{"compound": "Cs2AgScCl6", "space_group": "Fm-3m", "method": "r2SCAN+rVV10 with independent particles and HSE06's gap, at long wavelengths", "zero-frequency birefringence at the independent-particle level": 0.000, "static refractive index in the independent-particle approximation": 1.79}
{"compound": "ZnNiO2", "space_group": "Fd-3m, #227", "method": "r2SCAN+U", "magnetization M [μ_B/atom]": 0.00}
{"compound": "Na2SnBi", "space_group": "P4/mmm, #123", "method": "r2SCAN+rVV10", "plasma frequency anisotropy ωp,mid/ωp,max along the principal axes": 1}
{"compound": "Cu3NbPdTe4", "space_group": "P-43m", "system": "temperature: 300, bands: hse06, carriers: electrons, doping: 19", "method": "perturbation theory (r2SCAN)", "high-frequency dielectric constant used as input to AMSET": 13.8}
{"compound": "half-Heusler MgPdSb", "space_group": "F-43m", "method": "PBEsol", "magnetization M [μ_B/atom]": 0.00}
{"compound": "ThBeSi", "space_group": "P63/mmc", "method": "PBEsol with the coupling to phonons", "γ [mJ/(mol K²)]": 1.43}
{"compound": "NiBi6Br", "space_group": "C2/m, #12", "method": "r2SCAN+rVV10", "largest principal plasma frequency [eV]": 3.72, "plasma frequency ratio (largest/intermediate)": 2.8}
{"compound": "Sr3O(O2)2", "space_group": "Cm", "method": "r²SCAN", "mean atomic volume [Å³ per atom]": 15.1}
{"compound": "K2Au2S3", "space_group": "Cmcm", "method": "r2SCAN+rVV10", "formation energy from the elements [eV atom⁻¹]": -0.71}
{"compound": "RhPdBe2", "space_group": "Fm-3m", "method": "PBEsol with the coupling to phonons", "γ [mJ/(mol K²)]": 2.57}
{"compound": "La2IrI", "space_group": "R-3m, #166", "method": "PBEsol", "resistivity of a square wire of width 8 nm at 300 K [μΩ cm]": 69.2}
{"compound": "HfAu", "space_group": "P4/nmm", "method": "r²SCAN", "r2SCAN square-wire resistivity ρ (w = 8 nm, T = 300 K) [μΩ cm]": 28.4}
{"compound": "Y3Rh7Si2", "space_group": "R-3m, #166", "method": "r2SCAN+rVV10, from the Fermi surface", "mean plasma frequency [eV]": 2.56}
{"compound": "YPtAl", "space_group": "Pnma, #62", "method": "r2SCAN, from the optical spectrum", "Drude plasma frequency [eV]": 3.57}
{"compound": "PbSbTe2", "space_group": "R-3m, #166", "method": "r2SCAN, for the best-conducting or the mean polarisation", "first plasmon energy Ep (best-conducting or mean polarisation) [eV]": 15.47}
{"compound": "AgHg2InTe4", "space_group": "I-42m, #121", "method": "HSE06", "computed bandgap energy [eV]": 0.48}